[PET-OMat-S (machine-learned potential)] AlMnSn (space group I4mm, tetragonal): shear modulus (Hill average) = 66.55 GPa, Young's modulus (Hill average) = 172.9 GPa, elastic constant C11 = 211.2 GPa, elastic constant C12 = 123.9 GPa, elastic constant C13 = 114.2 GPa, elastic constant C33 = 172.4 GPa
[PET-OMat-S (machine-learned potential)] ordered Al₂Sn₀.₅Si₀.₅Se (space group I-4, tetragonal): shear modulus (Hill average) = 28.77 GPa, Young's modulus (Hill average) = 72.34 GPa, highest zone-centre vibration of the computed cell = 416.2 cm⁻¹, energy of mixing from Al2SiSe and Al2SnSe in the I-42d structure = 11.39 meV/atom, Poisson's ratio (Hill average) = 0.257, longitudinal speed of sound in a polycrystal = 5.147 km/s
[PBEsol] ordered Ga₀.₂₅Al₀.₇₅P₀.₇₅Sb₀.₂₅ (space group Pmm2, orthorhombic): shear modulus (Hill average) = 40.92 GPa, Young's modulus (Hill average) = 104.1 GPa, Poisson's ratio (Hill average) = 0.272, Vickers hardness (empirical estimate) = 6.180 GPa, longitudinal speed of sound in a polycrystal = 6.197 km/s
[SevenNet-0 (machine-learned potential)] Sc6P3TeSe2 (space group C2/m): shear modulus (Hill average) = 37.13 GPa, Young's modulus (Hill average) = 96.66 GPa, Poisson's ratio (Hill average) = 0.302, longitudinal speed of sound in a polycrystal = 5.476 km/s, transverse speed of sound in a polycrystal = 2.918 km/s, elastic Debye temperature = 354.2 K
[r2SCAN] Cs2RbGaF6 (space group R-3) (remark: doubtful): shear modulus (Hill average) = 17.04 GPa, Young's modulus (Hill average) = 44.66 GPa, Poisson's ratio (Hill average) = 0.310, longitudinal speed of sound in a polycrystal = 3.658 km/s, transverse speed of sound in a polycrystal = 1.918 km/s
[PET-OMat-S+D3(BJ) (machine-learned potential)] AlPS₂Se₂ (space group C2, monoclinic): shear modulus (Hill average) = 16.17 GPa, Young's modulus (Hill average) = 41.40 GPa, Poisson's ratio (Hill average) = 0.280, longitudinal speed of sound in a polycrystal = 3.992 km/s, transverse speed of sound in a polycrystal = 2.206 km/s, elastic Debye temperature = 256.1 K
[PET-MAD-S 1.6 (machine-learned potential)] C₄TiV₃ (space group Pmm2, orthorhombic): shear modulus (Hill average) = 80.45 GPa, Young's modulus (Hill average) = 211.9 GPa, highest zone-centre vibration of the computed cell = 678.0 cm⁻¹, Poisson's ratio (Hill average) = 0.317, longitudinal speed of sound in a polycrystal = 8.304 km/s, transverse speed of sound in a polycrystal = 4.298 km/s
[PBEsol] ordered KMgP₀.₅As₀.₅ (space group P4mm, tetragonal): shear modulus (Hill average) = 20.40 GPa, Young's modulus (Hill average) = 50.07 GPa, elastic constant C11 = 74.01 GPa, elastic constant C12 = 8.46 GPa, elastic constant C13 = 17.44 GPa
[PET-OMAD-S (machine-learned potential)] ordered CaMg₁.₅Cd₀.₅Sb₂ (space group Cm, monoclinic): shear modulus (Hill average) = 25.28 GPa, Young's modulus (Hill average) = 62.89 GPa, highest zone-centre vibration of the computed cell = 266.9 cm⁻¹, energy of mixing from CaMg2Sb2 and CaCd2Sb2 in the P-3m1 structure = -4.692 meV/atom, Poisson's ratio (Hill average) = 0.244, longitudinal speed of sound in a polycrystal = 4.066 km/s
[PET-MAD-S 1.6 (machine-learned potential)] CuZn₆ (space group Fm-3m, cubic): shear modulus (Hill average) = 17.17 GPa, Young's modulus (Hill average) = 48.28 GPa, elastic constant C11 = 92.79 GPa, elastic constant C12 = 82.44 GPa, elastic constant C44 = 36.04 GPa, Poisson's ratio (Hill average) = 0.406
[MACE-MPA-0+D3(BJ) (machine-learned potential)] BiSbTe₃ (space group P2/m, monoclinic): shear modulus (Hill average) = 18.01 GPa, Young's modulus (Hill average) = 46.68 GPa, highest zone-centre vibration of the computed cell = 167.6 cm⁻¹, energy of mixing from Sb2Te3 and Bi2Te3 in the R-3m structure = 2.250 meV/atom, Poisson's ratio (Hill average) = 0.296
[PBEsol] CdCu₂S₃SnTe (space group Cm, monoclinic): shear modulus (Hill average) = 23.08 GPa, Young's modulus (Hill average) = 62.12 GPa, highest zone-centre vibration of the computed cell = 318.6 cm⁻¹, energy of mixing from Cu2CdSnTe4 and Cu2CdSnS4 in the I-42m structure = 24.63 meV/atom, Poisson's ratio (Hill average) = 0.346, longitudinal speed of sound in a polycrystal = 4.283 km/s